Li5SbO5 (space group C2/m, #12) by HSE06 → theoretical bandgap 5.07 eV
Zr4Zn2N (space group Fd-3m, #227) by HSE06 → theoretical bandgap 0.00 eV